Calculated properties

We ran HISS on a neutral V vacancy (next to 1 Ti and 7 V) in TiV7 (R-3m) (32-atom cell) and found that its density of states within about 0.4 eV of the Fermi energy is 0.930 states/eV per atom. We ran SevenNet-0 (machine-learned potential) on Co2Ni2CuRu2 intermetallic (Pm, No. 6) and found that its Hill-averaged shear modulus GH is 49.72 GPa, its Hill-averaged Young's modulus is 138.9 GPa, its maximum phonon frequency at Γ (simulation cell) is 297.4 cm⁻¹, its alloy formation enthalpy from the R3m parent compounds Co2Ni2Cu3 and Co2Ni2Ru3 is 37.83 meV per atom, its ν_VRH is 0.397 and its polycrystalline longitudinal elastic wave velocity vl is 5.393 km s⁻¹. We ran HSE on K3GaH6 (potassium gallium hydride) (Fm-3m, No. 225) and found that its average volume per atom is 15.6 Å^3/atom. We ran r²SCAN on the (1 1 0) surface plane of Ti2TaZn intermetallic (P4/mmm, No. 123) (9.1 Å thick film) (remark: doubtful: the cells may differ in a second way, such as a distortion that only some of them made, so their differences needn't come from the stated change) and found that its density of states within about 0.2 eV of the Fermi energy is 1.308 states/eV per atom. We ran r²SCAN on a neutral Al monovacancy (site 2 of 5) in ordered AlAs0.4Sb0.6 (Cm, No. 8) (supercell of 70 atoms) and found that its mean outward displacement of first-shell atoms from the defect site is -0.108 Å and its maximum atomic displacement in the host lattice is 0.311 Å. We ran HSE on the (1 0 0) surface plane of BaCu8P4 (barium copper phosphide) (P-1, No. 2) (15.1 Å thick film) and found that its electron work function is 4.81 eV. When Pt3TeSe5 (Cm, No. 8) is calculated with TM (remark: doubtful: it includes the strain energy of another functional's geometry), the formation energy is -0.35 eV/atom. We ran optPBE-vdW on a neutral Ag interstitial in Ca5Ag intermetallic (C2/m, No. 12) (supercell of 36 atoms) and found that its density of states within about 0.4 eV of the Fermi energy is 1.085 states/eV per atom.